Calculated properties

r²SCAN gives TiTaB (space group Cmcm) an optical dielectric constant (real part, 633 nm) of 2.3 and an absorptive part ε_2 of the complex permittivity for 633 nm light of 13.
r²SCAN predicts that MnPt5 (space group Cmmm) has an optical dielectric constant (real part, 633 nm) of -11 and an absorptive part ε_2 of the complex permittivity for 633 nm light of 26.
r²SCAN predicts that Cr4RhPd (space group F-43m) has an optical dielectric constant (real part, 633 nm) of 3.3 and an absorptive part ε_2 of the complex permittivity for 633 nm light of 29.
r²SCAN predicts that UAl2Si (space group P4/mmm) has an optical dielectric constant (real part, 633 nm) of -3.2 and an absorptive part ε_2 of the complex permittivity for 633 nm light of 21.
r²SCAN predicts that Y5P4Se (space group Immm) has an optical dielectric constant (real part, 633 nm) of 9.7 and an absorptive part ε_2 of the complex permittivity for 633 nm light of 5.7.
r²SCAN gives Sc3C2 (space group R-3c) an optical dielectric constant (real part, 633 nm) of 4.2 and an absorptive part ε_2 of the complex permittivity for 633 nm light of 13.
r²SCAN gives Mg4PtAu3 (space group P4/mmm) an optical dielectric constant (real part, 633 nm) of -27 and an absorptive part ε_2 of the complex permittivity for 633 nm light of 14.
r²SCAN gives Mg2AuZn (space group P21/m) an optical dielectric constant (real part, 633 nm) of -16 and an absorptive part ε_2 of the complex permittivity for 633 nm light of 18.
r²SCAN predicts that La3CuAg2 (space group P4/mmm) has an optical dielectric constant (real part, 633 nm) of -3.0 and an absorptive part ε_2 of the complex permittivity for 633 nm light of 12.
r²SCAN gives CoPtGe4 (space group R-3m) an optical dielectric constant (real part, 633 nm) of 2.0 and an absorptive part ε_2 of the complex permittivity for 633 nm light of 20.
r²SCAN gives YZrNi2 (space group Amm2) an optical dielectric constant (real part, 633 nm) of -1.3 and an absorptive part ε_2 of the complex permittivity for 633 nm light of 20.
r²SCAN predicts that Mg3RhAl3Si2 (space group P-62m) has an optical dielectric constant (real part, 633 nm) of 5.3 and an absorptive part ε_2 of the complex permittivity for 633 nm light of 24.
r²SCAN predicts that CaRuRhP2 (space group I-4m2) has an optical dielectric constant (real part, 633 nm) of 3.4 and an absorptive part ε_2 of the complex permittivity for 633 nm light of 17.
r²SCAN gives LaCuSi (space group P-6m2) an optical dielectric constant (real part, 633 nm) of 3.0 and an absorptive part ε_2 of the complex permittivity for 633 nm light of 14.
r²SCAN gives Fe3Al4 (space group I4/mmm) an optical dielectric constant (real part, 633 nm) of 10 and an absorptive part ε_2 of the complex permittivity for 633 nm light of 20.
r²SCAN predicts that RuBiAsO (space group P4/nmm) has an optical dielectric constant (real part, 633 nm) of 12 and an absorptive part ε_2 of the complex permittivity for 633 nm light of 20.